Calculated properties

## clean Cu(111), reaction C6H13S* + H2O → HexSH + OH* at a full inhibitor layer of hexanethiol (bound by HexSH → C6H13S* + ½ H2; 6.1 per nm²), A = 1.48 nm², P = 10 Pa
transition-state theory on optB88-vdW//r2SCAN+rVV10 results
remark: r2SCAN+rVV10 missed its lab check on layers' densities and losses; a higher saddle may lie on the way
log10 of the net rate per site in s⁻¹, ignoring competing reactions (150 °C): -14.8
log10 of the net rate per site in s⁻¹, ignoring competing reactions (250 °C): -10.7
log10 of the net rate per site in s⁻¹, ignoring competing reactions (350 °C): -8.5
log10 of the net rate per site in s⁻¹, ignoring competing reactions (450 °C): -7.2

## clean Mo(110), reaction MoOCl4 → MoOCl3* + Cl* at a full inhibitor layer of 3-hexyne (bound by hexyne → C6H9* + ½ H2; 3.3 per nm²), A = 1.54 nm², P = 10 Pa
transition-state theory on optB88-vdW//r2SCAN+rVV10 results
remark: not checked against measurements; a product has no bond to the surface, and might desorb; the adsorbed precursor is ionized, so this holds only at about one per cell; the product can fall back, so it assumes a further step that takes 1 s; with estimated vibrations
log10 of the net rate per site in s⁻¹, ignoring competing reactions (250 °C): 4.1
log10 of the net rate per site in s⁻¹, ignoring competing reactions (400 °C): 0.7
log10 of the net rate per site in s⁻¹, ignoring competing reactions (550 °C): -1.9

## amorphous SiO2 with 4.1 OH per nm², reaction Hhfac → hfac* + H* (by O-H scission, opening one of the surface's Si-O bonds; Hhfac = hexafluoroacetylacetone (enol)), 1.45 nm² cell, gas at 10 Pa
transition-state theory on ωB97M-V//r2SCAN+rVV10 results
remark: r2SCAN+rVV10 missed its lab check on sticking probabilities; one patch of a glass that a learned potential made; the product can fall back, so it assumes a further step that takes 1 s; the slab has a lower form; with estimated vibrations
log10 of the net rate per site in s⁻¹, ignoring competing reactions (150 °C): -10.7
log10 of the net rate per site in s⁻¹, ignoring competing reactions (250 °C): -11.8
log10 of the net rate per site in s⁻¹, ignoring competing reactions (350 °C): -12.6
log10 of the net rate per site in s⁻¹, ignoring competing reactions (450 °C): -13.1

## amorphous Al2O3 with 7.2×10¹⁴ OH/cm², reaction PCl3 → PCl2(HO)* + Cl* (in which its P-Cl bond parts, with what it took from the surface in brackets), A = 1.11 nm², P = 10 Pa
transition-state theory on HSE06-D3(BJ)//r2SCAN+rVV10 results
remark: r2SCAN+rVV10 missed its lab check on sticking probabilities; a product has no bond to the surface, and might desorb; includes a surface proton's move; no saddle was found; one patch of a glass that a learned potential made; the product can fall back, so it assumes a further step that takes 1 s; the slab has a lower form
log10 of the net rate per site in s⁻¹, ignoring competing reactions (150 °C): 3.3
log10 of the net rate per site in s⁻¹, ignoring competing reactions (250 °C): 0.3
log10 of the net rate per site in s⁻¹, ignoring competing reactions (350 °C): -1.8
log10 of the net rate per site in s⁻¹, ignoring competing reactions (450 °C): -3.2

## clean W(110), reaction SiH3(NiPr2) → SiH2(NiPr2)* + H* (SiH3(NiPr2) = (diisopropylamino)silane) at a full inhibitor layer of butanethiol (bound by BuSH → C4H9* + S* + ½ H2; 2.7 per nm²), less one molecule per cell,, A = 1.48 nm², P = 10 Pa
transition-state theory on optB88-vdW//r2SCAN+rVV10 results
remark: not checked against measurements; assumes that the H is carried off; from a constrained structure, not a true saddle; with estimated vibrations
log10 of the net rate per site in s⁻¹, ignoring competing reactions (150 °C): 4.3
log10 of the net rate per site in s⁻¹, ignoring competing reactions (250 °C): 4.3
log10 of the net rate per site in s⁻¹, ignoring competing reactions (350 °C): 4.3

## pristine (100) surface of TiN, reaction HfCl4 → HfCl3* + Cl* at a full inhibitor layer of butanal (bound by butanal → C4H7O* + ½ H2; 5.6 per nm²), A = 1.78 nm², P = 10 Pa
transition-state theory on optB88-vdW//r2SCAN+rVV10 results
remark: not checked against measurements; an unconfirmed saddle; other bonds change too; the product can fall back, so it assumes a further step that takes 1 s; with estimated vibrations
log10 of the net rate per site in s⁻¹, ignoring competing reactions (150 °C): 0.3
log10 of the net rate per site in s⁻¹, ignoring competing reactions (250 °C): -2.3
log10 of the net rate per site in s⁻¹, ignoring competing reactions (350 °C): -4.0

## amorphous HfO2 with 6.7×10¹⁴ OH/cm², reaction O-[C3H9Si]* + Hf(OtBu)4 → O-Hf(OtBu)3* + [C3H9Si]OtBu (Hf(OtBu)4 = tetrakis(tert-butoxo)hafnium) at a full inhibitor layer of (dimethylamino)trimethylsilane (bound by SiMe3(NMe2) + H* → SiC3H9* + C2H7N; 2.5 per nm²), A = 1.19 nm², P = 10 Pa
transition-state theory on ωB97M-V//r2SCAN+rVV10 results
remark: not checked against measurements; crowded by its periodic images; one patch of a glass that a learned potential made; with estimated vibrations
log10 of the net rate per site in s⁻¹, ignoring competing reactions (150 °C): -17.0
log10 of the net rate per site in s⁻¹, ignoring competing reactions (250 °C): -15.3
log10 of the net rate per site in s⁻¹, ignoring competing reactions (350 °C): -14.2

## clean Ru(0001), reaction Hf(NMe2)4 → C8H23HfN4* + H* (by C-H scission; Hf(NMe2)4 = tetrakis(dimethylamido)hafnium) at a full inhibitor layer of butanal (bound by butanal → C4H7O* + ½ H2; 3.8 per nm²), less one molecule per cell,, A = 1.57 nm², P = 10 Pa
transition-state theory on r2SCAN+rVV10 results
remark: not checked against measurements; assumes that the H is carried off; with estimated vibrations
log10 of the net rate per site in s⁻¹, ignoring competing reactions (150 °C): -0.7
log10 of the net rate per site in s⁻¹, ignoring competing reactions (250 °C): -1.8
log10 of the net rate per site in s⁻¹, ignoring competing reactions (350 °C): -2.6

## Mo native oxide, modeled as a-MoO3 with 4.1 OH/nm², reaction MoCl5 → MoCl4* + Cl* at a full inhibitor layer of aniline (bound by aniline + OH* → C6H6N* + H2O; 2.7 per nm²), A = 1.46 nm², P = 10 Pa
transition-state theory on HSE06-D3(BJ)//r2SCAN+rVV10 results
remark: not checked against measurements; a structure isn't fully relaxed; from a constrained structure, not a true saddle; one patch of a glass that a learned potential made; the product can fall back, so it assumes a further step that takes 1 s; with estimated vibrations
log10 of the net rate per site in s⁻¹, ignoring competing reactions (250 °C): -4.5
log10 of the net rate per site in s⁻¹, ignoring competing reactions (400 °C): -6.6
log10 of the net rate per site in s⁻¹, ignoring competing reactions (550 °C): -7.8

## clean TiSi2(001) with the C54 structure, reaction MoCl5 → MoCl4* + Cl* at a full inhibitor layer of aniline (bound by aniline → C6H6N* + H*; 4.5 per nm²), less one molecule per cell,, A = 1.57 nm², P = 10 Pa
transition-state theory on r2SCAN+rVV10 results
remark: not checked against measurements; from a constrained structure, not a true saddle; the inhibitors move aside, over an unknown barrier; the product can fall back, so it assumes a further step that takes 1 s; the slab has a lower form; with estimated vibrations
log10 of the net rate per site in s⁻¹, ignoring competing reactions (250 °C): 3.6
log10 of the net rate per site in s⁻¹, ignoring competing reactions (400 °C): 3.2
log10 of the net rate per site in s⁻¹, ignoring competing reactions (550 °C): 1.5

## a-Si3N4 with an areal density of 4.3 per nm² for NH2 and 4.3 per nm² for NH, reaction Ru(tmm)(CO)3 → Ru(tmm)(CO)2* + CO (Ru(tmm)(CO)3 = tricarbonyl(trimethylenemethane)ruthenium) at a full inhibitor layer of hexafluoroacetylacetone (enol) (bound by Hhfac + NH2* → C5HO2F6* + NH3; 1.7 per nm²), less one molecule per cell,, A = 1.16 nm², P = 10 Pa
transition-state theory on rev-vdW-DF2//r2SCAN+rVV10 results
remark: not checked against measurements; an unconfirmed saddle; its edge-sharing tetrahedra may be unusually reactive; one patch of a glass that a learned potential made; the slab has a lower form; with estimated vibrations
log10 of the net rate per site in s⁻¹, ignoring competing reactions (150 °C): -15.5
log10 of the net rate per site in s⁻¹, ignoring competing reactions (250 °C): -12.6
log10 of the net rate per site in s⁻¹, ignoring competing reactions (350 °C): -10.6

## clean Rh(111), reaction HfCl4 → HfCl3* + Cl*, A = 0.99 nm², P = 10 Pa
transition-state theory on optB88-vdW//r2SCAN+rVV10 results
remark: r2SCAN+rVV10 missed its lab check on sticking probabilities; its electronic state is in doubt; r2SCAN+rVV10's magnetism here may be an artefact; the product can fall back, so it assumes a further step that takes 1 s
log10 of the net rate per site in s⁻¹, ignoring competing reactions (150 °C): -1.2
log10 of the net rate per site in s⁻¹, ignoring competing reactions (250 °C): -0.9
log10 of the net rate per site in s⁻¹, ignoring competing reactions (350 °C): -0.7
log10 of the net rate per site in s⁻¹, ignoring competing reactions (450 °C): -0.6

## hydroxylated monoclinic ZrO2(-111), with 4.5 bridging OH per nm², reaction O-H* + MoOCl4 → O-MoOCl3* + HCl, 1.33 nm² cell, gas at 10 Pa
transition-state theory on r2SCAN+rVV10 results
remark: this method missed its lab check on sticking probabilities; a lower path may exist; includes a rearrangement of the surface; the adsorbed product is no minimum
log10 of the net rate per site in s⁻¹, ignoring competing reactions (150 °C): 4.2
log10 of the net rate per site in s⁻¹, ignoring competing reactions (250 °C): 4.2
log10 of the net rate per site in s⁻¹, ignoring competing reactions (350 °C): 4.1
log10 of the net rate per site in s⁻¹, ignoring competing reactions (450 °C): 4.1

## H/Si(100)-(2×1) at one H per dimer atom, reaction Si-H* + Hf(MeCp)2Me2 → Si-Hf(MeCp)2Me* + CH4 (Hf(MeCp)2Me2 = dimethylbis(methylcyclopentadienyl)hafnium), A = 1.18 nm², P = 10 Pa
transition-state theory on r2SCAN+rVV10 results
remark: this method missed its lab check on sticking probabilities; crowded by its periodic images
log10 of the net rate per site in s⁻¹, ignoring competing reactions (150 °C): -8.5
log10 of the net rate per site in s⁻¹, ignoring competing reactions (250 °C): -7.2
log10 of the net rate per site in s⁻¹, ignoring competing reactions (350 °C): -6.3
log10 of the net rate per site in s⁻¹, ignoring competing reactions (450 °C): -5.7

## clean Co(0001), reaction MoO2Cl2 → MoO2Cl* + Cl*, A = 0.84 nm², P = 10 Pa
transition-state theory on optB88-vdW//r2SCAN+rVV10 results
remark: r2SCAN+rVV10 missed its lab check on sticking probabilities; an upper limit; no saddle was found
log10 of the net rate per site in s⁻¹, ignoring competing reactions (150 °C): 4.3
log10 of the net rate per site in s⁻¹, ignoring competing reactions (250 °C): 4.2
log10 of the net rate per site in s⁻¹, ignoring competing reactions (350 °C): 4.2
log10 of the net rate per site in s⁻¹, ignoring competing reactions (450 °C): 4.1

## amorphous TiO2 with 4.1×10¹⁴ OH/cm², reaction [C5H7O2]* + MoO2Cl2 → Cl* + [C5H7O2]MoO2Cl* at a full inhibitor layer of acetylacetone (enol) (bound by Hacac + OH* → C5H7O2* + H2O; 2.0 per nm²), A = 1.46 nm², P = 10 Pa
transition-state theory on rev-vdW-DF2//r2SCAN+rVV10 results
remark: not checked against measurements; from a constrained structure, not a true saddle; in the adsorbed product the ligand only bridges to the surface; one patch of a glass that a learned potential made; the constraint may raise the top; the product can fall back, so it assumes a further step that takes 1 s; the top lies beyond the product, and no barrier on the way was located; with estimated vibrations
log10 of the net rate per site in s⁻¹, ignoring competing reactions (250 °C): -7.3

## amorphous Ta2O5 with 4.7×10¹⁴ OH/cm², reaction MoOCl4 → MoOCl3* + Cl* (with one of the surface's O pulled off it and onto the Mo), A = 1.27 nm², P = 10 Pa
transition-state theory on r2SCAN+rVV10 results
remark: this method missed its lab check on sticking probabilities; a lower path may exist; includes a surface proton's move; one patch of a glass that a learned potential made; other bonds change too; the product can fall back, so it assumes a further step that takes 1 s; the slab has a lower form; with estimated vibrations
log10 of the net rate per site in s⁻¹, ignoring competing reactions (150 °C): 2.7
log10 of the net rate per site in s⁻¹, ignoring competing reactions (250 °C): 2.0
log10 of the net rate per site in s⁻¹, ignoring competing reactions (350 °C): 0.6
log10 of the net rate per site in s⁻¹, ignoring competing reactions (450 °C): -1.4

## Cu2O(100) with 5.6×10¹⁴ cm⁻² bridging OH (copper native oxide model), reaction Ru(tmm)(CO)3 → C7H5O3Ru* + H* (by C-H scission; Ru(tmm)(CO)3 = tricarbonyl(trimethylenemethane)ruthenium), A = 1.43 nm², P = 10 Pa
transition-state theory on HSE06-D3(BJ)//r2SCAN+rVV10 results
remark: r2SCAN+rVV10 missed its lab check on sticking probabilities; a by-product's leaving isn't counted; a lower path may exist; the product can fall back, so it assumes a further step that takes 1 s; with estimated vibrations
log10 of the net rate per site in s⁻¹, ignoring competing reactions (150 °C): -10.8
log10 of the net rate per site in s⁻¹, ignoring competing reactions (250 °C): -11.0
log10 of the net rate per site in s⁻¹, ignoring competing reactions (350 °C): -11.5
log10 of the net rate per site in s⁻¹, ignoring competing reactions (450 °C): -11.8

## GaN(0001) slab in which three of every four top gallium atoms carry OH and the fourth carries H2O, reaction SiMe3(NMe2) → SiC5H15N(H)* (in which the surface's O-H bond parts, with what it took from the surface in brackets; SiMe3(NMe2) = (dimethylamino)trimethylsilane), A = 1.05 nm², P = 10 Pa
transition-state theory on ωB97M-V//r2SCAN+rVV10 results
remark: r2SCAN+rVV10 missed its lab check on sticking probabilities; no saddle was found; the polar slab has an unscreened field; the product can fall back, so it assumes a further step that takes 1 s; the slab has a lower form
log10 of the net rate per site in s⁻¹, ignoring competing reactions (150 °C): -5.5
log10 of the net rate per site in s⁻¹, ignoring competing reactions (250 °C): -7.2
log10 of the net rate per site in s⁻¹, ignoring competing reactions (350 °C): -8.4
log10 of the net rate per site in s⁻¹, ignoring competing reactions (450 °C): -9.2

## model ruthenium native oxide, disordered RuO2 on Ru(0001), OH density 3.8 per nm², reaction O-[C3H9Si]* + Ru(EtCp)2 → O-Ru(EtCp)* + [C3H9Si]EtCp (Ru(EtCp)2 = bis(ethylcyclopentadienyl)ruthenium) at a full inhibitor layer of (dimethylamino)trimethylsilane (bound by SiMe3(NMe2) + H* → SiC3H9* + C2H7N; 2.5 per nm²), less one molecule per cell,, A = 1.57 nm², P = 10 Pa
transition-state theory on optB88-vdW//r2SCAN+rVV10 results
remark: not checked against measurements; a structure isn't fully relaxed; from a constrained structure, not a true saddle; its electronic state is in doubt; one patch of a glass that a learned potential made; other bonds change too; the final products' energy is unknown; with estimated vibrations
log10 of the net rate per site in s⁻¹, ignoring competing reactions (150 °C): -32.0
log10 of the net rate per site in s⁻¹, ignoring competing reactions (250 °C): -26.3
log10 of the net rate per site in s⁻¹, ignoring competing reactions (350 °C): -22.3

## AlN(0001), with NH2 on three in four of the top Al atoms and NH3 on the rest, reaction N-H* + Hf(NO3)4 → N-Hf(NO3)3* + HNO3, 1.00 nm² cell, gas at 10 Pa
transition-state theory on optB88-vdW//r2SCAN+rVV10 results
remark: r2SCAN+rVV10 missed its lab check on sticking probabilities; a higher saddle may lie on the way; an upper limit; the adsorbed molecule has a nearly broken bond; the polar slab has an unscreened field
log10 of the net rate per site in s⁻¹, ignoring competing reactions (150 °C): -13.2
log10 of the net rate per site in s⁻¹, ignoring competing reactions (250 °C): -11.2
log10 of the net rate per site in s⁻¹, ignoring competing reactions (350 °C): -9.7
log10 of the net rate per site in s⁻¹, ignoring competing reactions (450 °C): -8.7